Relaxed structures from a DFT study of interstitial C near the interface of Al2O3 on 4H-SiC(0001)

They can include metastable forms and reference structures, such as a clean host or a free molecule. Learned potentials proposed many of the starting structures, and made any amorphous part.

A periodic cell (Al100C151H8O162Si150, charge -2), relaxed in HSE06:
571
Lattice="10.6706 11.0892 0 -11.5242 11.0892 0 0.2194 0.2714 24.2736" pbc="T T T"
C 0.411 8.178 0.119
C 7.791 11.856 0.133
C 1.88 13.388 0.149
C -0.762 3.085 0.213
C -3.769 3.735 0.213
C -4.608 6.69 0.243
C 2.605 10.311 0.214
C -0.429 11.142 0.166
C -3.378 11.876 0.176
C -1.173 14.175 0.16
C -4.185 14.834 0.221
C -7.213 15.529 0.195
C 3.905 15.562 0.197
C -5.014 17.74 0.227
C 0.041 19.323 0.171
C 0.067 0.073 0.292
C 3.439 7.47 0.289
C -2.473 8.995 0.332
C 5.602 9.589 0.263
C -5.524 9.651 0.273
C 4.789 12.572 0.29
C 0.897 16.331 0.332
C -2.847 19.989 0.288
C 2.241 2.353 0.373
C 1.303 5.223 0.378
C -1.645 5.975 0.421
C -7.624 7.567 0.366
C -8.493 10.515 0.36
C -6.34 12.614 0.357
C -2.037 17.072 0.42
Si 0.074 12.874 0.681
Si -2.477 2.506 0.786
Si -6.334 6.202 0.803
Si 4.759 6.187 0.776
Si -4.224 8.438 0.848
Si 6.906 8.384 0.842
Si 0.865 9.911 0.781
Si 6.085 11.33 0.804
Si 3.063 12.044 0.802
Si -2.892 13.609 0.776
Si 5.193 14.336 0.835
Si 1.298 18.109 0.848
Si 0.476 1.84 0.851
Si -3.371 5.446 0.901
Si 1.705 7.001 0.856
Si -1.207 7.717 0.937
Si 3.902 9.172 0.949
Si -10.206 9.911 0.911
Si -2.077 10.728 0.922
Si 9.019 10.668 0.889
Si -5.043 11.36 0.874
Si -5.891 14.365 0.858
Si 2.236 15.098 0.912
Si -3.767 16.537 0.903
Si 2.658 4.062 1.008
Si -7.17 9.248 1.002
Si -8.022 12.191 1.032
Si -0.788 15.817 1.015
Si -1.587 18.788 0.98
Si -0.388 4.739 1.051
C -2.488 2.514 2.724
C -6.35 6.232 2.731
C 4.749 6.22 2.719
C 0.894 9.906 2.723
C 6.058 11.375 2.729
C 3.052 12.116 2.723
C 0.094 12.883 2.669
C -2.902 13.614 2.718
C 5.188 14.346 2.743
C 0.501 1.797 2.762
C -3.364 5.468 2.791
C 1.742 6.966 2.768
C -1.221 7.71 2.812
C -4.194 8.442 2.757
C 6.919 8.422 2.752
C 3.905 9.175 2.815
C -10.173 9.923 2.798
C -2.076 10.684 2.8
C 9.031 10.655 2.78
C -5.054 11.396 2.778
C -5.904 14.362 2.766
C 2.203 15.096 2.785
C -3.774 16.56 2.792
C 1.342 18.061 2.763
C -1.619 18.791 2.841
C 2.628 4.028 2.856
C -0.378 4.739 2.882
C -7.199 9.226 2.857
C -8.041 12.163 2.869
C -0.786 15.824 2.856
Si 1.34 11.634 3.338
Si -1.22 1.298 3.39
Si -2.099 4.229 3.425
Si -5.078 4.985 3.387
Si 3.051 5.766 3.41
Si 0.055 6.483 3.445
Si -2.934 7.203 3.406
Si 5.194 7.938 3.38
Si -5.908 7.951 3.395
Si -8.901 8.689 3.433
Si 2.178 8.696 3.389
Si -0.793 9.443 3.402
Si -3.775 10.169 3.406
Si 7.321 10.153 3.389
Si 4.341 10.904 3.381
Si -9.761 11.651 3.427
Si -1.617 12.405 3.367
Si -4.61 13.126 3.376
Si 6.472 13.106 3.357
Si 3.484 13.841 3.37
Si 0.504 14.575 3.397
Si -2.505 15.323 3.417
Si -5.491 16.088 3.392
Si 2.627 16.828 3.389
Si -0.346 17.557 3.444
Si -3.344 18.287 3.413
Si -1.214 20.523 3.429
Si 0.917 3.509 3.451
Si -6.746 10.927 3.462
Si -7.597 13.891 3.451
C -1.221 1.3 5.294
C 0.916 3.508 5.331
C -2.088 4.243 5.315
C -5.073 4.992 5.288
C 3.048 5.748 5.307
C 0.057 6.473 5.327
C -2.933 7.209 5.303
C -5.915 7.947 5.298
C 5.186 7.944 5.286
C -8.904 8.683 5.324
C 2.187 8.688 5.293
C -0.794 9.434 5.298
C -3.783 10.164 5.301
C 7.315 10.159 5.289
C -6.765 10.915 5.337
C 4.33 10.908 5.282
C -9.761 11.645 5.315
C 1.339 11.64 5.259
C -1.636 12.399 5.28
C -4.628 13.125 5.285
C 6.462 13.116 5.271
C -7.613 13.875 5.331
C 3.478 13.855 5.278
C 0.496 14.59 5.295
C -2.504 15.336 5.308
C -5.494 16.089 5.292
C 2.623 16.822 5.293
C -0.356 17.557 5.326
C -3.352 18.296 5.306
C -1.219 20.524 5.314
Si 0.482 1.784 5.935
Si 2.623 4.02 5.935
Si -0.376 4.744 5.935
Si -3.366 5.484 5.921
Si -6.344 6.224 5.924
Si 4.756 6.231 5.926
Si 1.765 6.971 5.934
Si -1.226 7.712 5.924
Si -4.212 8.442 5.929
Si 6.886 8.438 5.92
Si -7.192 9.18 5.937
Si 3.9 9.181 5.906
Si -10.184 9.917 5.937
Si 0.914 9.922 5.909
Si -2.072 10.67 5.907
Si 9.017 10.663 5.918
Si -5.054 11.401 5.926
Si 6.033 11.393 5.905
Si -8.052 12.145 5.936
Si 3.043 12.133 5.895
Si 0.071 12.87 5.908
Si -2.927 13.615 5.918
Si 8.155 13.609 5.921
Si -5.9 14.365 5.923
Si 5.184 14.352 5.901
Si 2.2 15.089 5.908
Si -0.789 15.824 5.921
Si -3.784 16.573 5.921
Si 1.347 18.045 5.942
Si -1.646 18.793 5.926
C 0.481 1.781 7.818
C 2.616 4.013 7.82
C -0.378 4.743 7.82
C -3.359 5.493 7.807
C 4.751 6.229 7.815
C 1.763 6.959 7.822
C -1.227 7.714 7.804
C -4.219 8.444 7.818
C 6.878 8.441 7.809
C -7.2 9.181 7.83
C 3.894 9.183 7.809
C 0.916 9.915 7.802
C -2.08 10.668 7.797
C 9.012 10.665 7.805
C -5.07 11.395 7.808
C 6.023 11.391 7.795
C -8.059 12.141 7.814
C 3.042 12.139 7.79
C 0.066 12.871 7.801
C -2.944 13.615 7.811
C 8.147 13.613 7.813
C -5.909 14.366 7.809
C 5.186 14.362 7.798
C 2.196 15.094 7.807
C -0.796 15.827 7.81
C -3.783 16.577 7.805
C 4.325 17.317 7.819
C 1.342 18.04 7.831
C -1.651 18.797 7.804
C 0.486 20.998 7.819
Si -0.813 3.01 8.43
Si -1.655 5.996 8.443
Si 3.468 7.46 8.449
Si 0.48 8.19 8.444
Si -2.511 8.942 8.437
Si 8.584 8.937 8.434
Si 2.616 10.423 8.441
Si -0.364 11.142 8.423
Si -3.372 11.886 8.431
Si 7.716 11.883 8.437
Si -6.344 12.638 8.42
Si 4.751 12.634 8.415
Si -9.333 13.375 8.439
Si 1.772 13.369 8.434
Si -1.23 14.096 8.421
Si -7.196 15.592 8.439
Si 3.903 15.588 8.435
Si -2.078 17.076 8.436
Si -5.061 17.803 8.449
Si 0.053 19.269 8.448
Si -0.798 22.226 8.435
Si 1.329 5.237 8.454
Si -4.634 6.717 8.457
Si -5.493 9.674 8.469
Si 5.599 9.67 8.454
Si -8.484 10.416 8.451
Si -4.21 14.87 8.457
Si 6.886 14.872 8.452
Si 0.908 16.312 8.453
Si 3.045 18.546 8.463
C -0.828 2.995 10.308
C -1.64 6.014 10.317
C -4.631 6.717 10.342
C 3.456 7.457 10.348
C 0.486 8.177 10.341
C -2.519 8.95 10.316
C 8.574 8.945 10.31
C -8.491 10.424 10.348
C -0.364 11.129 10.309
C -3.399 11.878 10.323
C 7.694 11.878 10.336
C -6.354 12.647 10.284
C 4.749 12.65 10.29
C -9.333 13.378 10.34
C -1.252 14.084 10.3
C -7.206 15.587 10.331
C 3.9 15.584 10.335
C -2.072 17.092 10.308
C -5.062 17.799 10.332
C 0.055 19.254 10.34
C -0.795 22.21 10.321
C 1.32 5.22 10.36
C -5.505 9.674 10.382
C 5.586 9.666 10.363
C 2.612 10.437 10.35
C 1.772 13.377 10.35
C -4.216 14.887 10.377
C 6.895 14.897 10.373
C 0.895 16.296 10.365
C 3.032 18.547 10.364
Si 0.472 1.77 10.889
Si 2.613 4.013 10.935
Si -0.415 4.733 10.94
Si 4.759 6.228 10.937
Si 0.91 9.894 10.948
Si -2.091 10.667 10.903
Si 9 10.66 10.912
Si -8.045 12.155 10.925
Si 0.046 12.863 10.892
Si -2.967 13.597 10.881
Si 8.129 13.601 10.896
Si -5.929 14.358 10.936
Si 5.195 14.362 10.922
Si 2.195 15.098 10.946
Si -0.848 15.816 10.947
Si 4.338 17.317 10.945
Si -1.671 18.813 10.95
Si 0.482 20.969 10.949
Si -3.31 5.557 11.037
Si 1.754 6.934 10.966
Si -1.235 7.737 10.962
Si -4.215 8.434 11.002
Si 6.875 8.429 10.984
Si -7.215 9.187 10.976
Si 3.877 9.18 10.956
Si -5.113 11.412 10.967
Si 5.976 11.397 10.978
Si 3.063 12.166 10.958
Si -3.747 16.633 11.02
Si 1.324 18.011 10.96
H 0.492 1.733 12.365
H 4.73 6.2 12.428
H 0.052 12.831 12.371
H 4.315 17.283 12.435
O -0.537 4.648 12.522
O 9.084 10.731 12.547
O -2.006 10.75 12.536
O -3.085 13.511 12.537
O -1.005 15.733 12.527
O 2.724 4.02 12.606
O 1.843 6.891 12.631
O -1.337 7.915 12.616
O -4.167 8.304 12.599
O 6.912 8.295 12.578
O -7.321 9.311 12.624
O 3.752 9.28 12.607
O 0.889 9.7 12.592
O -5.316 11.542 12.61
O 5.751 11.472 12.61
O -7.93 12.228 12.589
O 3.204 12.267 12.636
O 8.02 13.537 12.557
O -5.994 14.248 12.598
O 5.184 14.282 12.598
O 2.335 15.111 12.63
O 1.394 17.955 12.621
O -1.782 18.978 12.598
O 0.475 20.757 12.595
O -3.1 5.732 12.663
O -3.546 16.791 12.651
Al 4.253 10.846 13.503
Al -6.83 10.932 13.517
Al -2.97 7.444 13.564
Al -7.652 13.918 13.578
Al 3.595 13.997 13.559
Al -2.281 15.206 13.642
Al -3.437 18.513 13.555
Al -1.738 4.085 13.673
Al 2.037 8.523 13.688
Al -0.917 9.461 13.695
Al -1.974 12.157 13.748
Al -4.681 13.348 13.663
Al 6.488 13.433 13.739
Al 1.595 19.573 13.653
Al -1.333 20.481 13.695
Al 9.162 12.11 13.763
Al 2.537 5.447 13.911
Al 2.094 16.502 13.94
O -0.769 2.603 14.163
O -1.271 13.747 14.191
O -0.635 11.149 14.427
O 10.536 11.094 14.392
O -3.917 14.82 14.495
O -3.353 3.765 14.576
O -2.369 8.911 14.629
O -8.362 10.203 14.594
O 2.737 10.168 14.605
O -3.573 12.099 14.585
O 7.546 12.109 14.6
O -6.513 12.884 14.589
O -2.806 19.948 14.615
O 3.843 4.343 14.702
O 2.888 7.102 14.732
O -9.448 12.871 14.727
O 4.694 13.033 14.659
O 3.471 15.478 14.723
O 2.471 18.184 14.68
O 0.049 19.723 14.745
O 0.51 8.847 14.793
Al -9.938 11.152 14.826
O 1.241 4.6 14.936
Al 1.076 11.033 14.903
O 1.532 12.773 14.924
Al 0.728 2.857 15.029
O 0.731 15.678 14.982
O -1.978 16.4 15.008
O -1.328 5.207 15.072
O 5.192 10.422 15.106
O -5.881 10.451 15.136
Al 0.21 13.895 15.106
O -3.442 6.83 15.245
O -4.057 17.935 15.197
Al -3.901 16.203 15.626
Al -3.149 5.136 15.723
Al -4.382 11.222 15.829
Al 6.674 11.189 15.778
Al -0.494 16.654 15.844
Al 0.145 5.537 15.985
Al -7.225 9.645 16.031
Al 3.87 9.634 16.088
Al -2.903 8.401 16.243
Al -3.404 19.449 16.225
Al -6.738 12.486 16.29
Al 4.317 12.566 16.322
Al -7.225 15.443 16.392
Al 4.023 15.563 16.408
Al 2.54 18.281 16.427
Al 2.86 7.196 16.503
O 0.026 2.377 16.639
O 0.984 6.938 16.6
O -10.392 10.701 16.555
O -5.484 15.457 16.588
Al -0.014 19.713 16.555
Al 0.421 8.669 16.663
O 0.577 10.649 16.658
O -0.593 13.512 16.711
O 5.829 15.488 16.712
O 0.602 17.891 16.662
O 4.561 8.014 16.845
O -6.502 8.075 16.784
O -8.773 8.854 16.757
O 2.353 8.93 16.889
O -3.694 10.041 16.938
O 7.37 10.017 16.883
O 5.996 12.513 16.895
O -5.074 12.586 16.857
O 3.521 11.167 16.99
O -7.547 11.091 17.058
O -7.574 13.819 17.12
O -1.773 19.554 17.067
O -1.361 8.465 17.184
O 3.604 13.964 17.163
O 2.869 16.718 17.18
O -2.231 5.026 17.333
O 3.207 5.53 17.254
O -3.199 15.826 17.282
Al 0.344 0.907 17.561
O 0.357 4.734 17.627
Al -0.252 11.997 17.576
Al -4.494 14.254 17.607
O -0.758 16.146 17.558
Al -0.974 3.533 17.73
O -3.777 7.458 17.715
Al 6.551 14.076 17.652
O -4.198 18.494 17.714
Al -1.578 14.567 17.844
Al -9.1 10.352 17.853
Al 2.014 10.594 17.852
O 8.229 13.653 17.995
Al 0.985 16.674 18.082
Al -5.434 7.801 18.18
O -2.979 13.53 18.185
Al 5.627 7.782 18.278
O 1.367 12.274 18.255
Al -2.902 17.362 18.286
Al 1.894 5.14 18.444
Al -2.484 6.428 18.373
Al 2.369 13.705 18.369
O 9.757 11.173 18.479
O -9.596 12.05 18.457
O 1.235 15.007 18.515
O -1.447 11.203 18.603
Al -8.223 13.155 18.615
O 0.149 20.22 18.595
O 0.617 8.979 18.679
Al -3.873 10.308 18.742
Al 7.127 10.344 18.667
O -5.46 9.453 18.945
O 5.603 9.51 18.942
Al -1.661 20.106 18.898
Al -1.131 8.942 19.041
O -0.369 2.583 19.216
O 2.383 3.501 19.207
O -8.216 9.65 19.239
O 5.895 14.514 19.3
O -5.296 14.551 19.298
O -1.735 18.273 19.298
O -1.281 7.146 19.427
O 2.646 10.187 19.402
Al 8.882 12.48 19.382
O -0.954 13.761 19.405
O 5.505 6.389 19.531
O -5.81 6.485 19.483
O 7.137 11.932 19.511
O -6.901 12.222 19.511
O 1.201 17.707 19.499
O 8.194 9.307 19.555
Al -2.282 12.471 19.596
O 1.773 6.373 19.716
O -2.805 9.299 19.692
Al -6.739 10.425 19.681
O -4.151 11.844 19.671
O -3.056 5.558 19.792
Al 1.975 8.5 19.785
O -3.269 16.462 19.767
O 3.722 8.143 19.947
Al 1.236 19.528 19.87
Al -4.694 5.081 19.978
Al 4.279 10.142 19.973
Al -4.952 16.155 19.987
O 2.431 13.764 20.11
Al 0.635 14.207 20.104
Al 1.06 2.778 20.18
O 4.519 11.985 20.166
Al -5.478 13.112 20.368
Al 5.886 13.085 20.442
Al -1.716 6.252 20.943
Al -2.014 17.381 20.87
Al 4.441 6.96 20.958
Al 3.898 17.987 20.995
O -1.386 20.636 20.97
O 9.398 12.082 21.147
O -9.874 12.438 21.099
O 0.244 15.601 21.073
O 2.417 18.932 21.136
O 0.746 4.113 21.236
O -0.81 9.366 21.24
Al 3.306 12.842 21.275
Al 1.576 5.746 21.412
Al 8.441 9.141 21.359
O -6.749 10.162 21.427
O -2.006 11.856 21.447
Al 1.191 17.123 21.359
Al -2.644 9.168 21.491
O 0.471 12.978 21.477
O 0.826 20.701 21.474
Al -0.553 22.228 21.462
O 3.488 5.524 21.599
O 1.689 8.771 21.553
O -7.021 13.682 21.593
O 4.617 14 21.645
O 3.058 16.537 21.556
O -0.412 18.134 21.633
O -3.243 18.437 21.634
O -0.065 6.649 21.701
O -4.596 5.14 21.808
O -2.791 7.394 21.835
O -5.461 7.774 21.817
O 4.328 10.119 21.766
O 2.114 11.523 21.776
C 0.848 11.81 21.775
O -4.273 13.416 21.792
O 7.136 13.395 21.753
O -5.003 16.18 21.807
O 5.737 7.836 21.865
O -1.824 4.684 21.998
O -4.072 10.224 21.99
O 7.222 10.333 21.961
O -2.206 15.827 22.036
Al -8.24 9.424 22.183
Al -8.409 12.584 22.153
Al 0.194 8.278 22.351
Al 8.048 11.943 22.376
Al -3.389 3.927 22.52
Al -0.77 10.911 22.454
Al -3.46 11.891 22.453
Al -3.77 15.024 22.532
Al -0.529 19.734 22.5
Al -4.253 6.76 22.582
Al -5.57 9.444 22.612
Al 5.726 9.515 22.608
Al -7.486 15.2 22.613
Al 3.708 15.219 22.609
Al -4.613 17.834 22.559
Al -0.231 4.254 22.735
Al 2.835 9.682 22.651
Al -0.578 15.348 22.665
O 2.493 13.905 23.006
O -8.301 11.052 23.146
O -2.254 20.165 23.15
O 1.28 5.256 23.238
O 3.523 8.054 23.163
O -1.919 9.506 23.211
O -8.82 13.938 23.205
O 0.828 16.447 23.187
O -0.598 22.37 23.159
O -7.325 8.438 23.313
H -6.138 12.869 23.536
H 5.04 12.862 23.47
H -1.395 6.265 23.606
H -1.788 17.388 23.606
